Simulation summary

Formula, Case, Theory, Integrated spin density summed over all N sites [electrons], Integrated spin density summed over all Si sites [electrons]
beta-Si3N4, "V_N–Si_N complex, charge state +1, total spin 1/2, N sites with CN = 3 (avg. N–Si 1.73 Å) and CN = 3 (avg. 1.74 Å), point group ≈ C1", r2SCAN on HSE06 geometries, 0.29, 0.71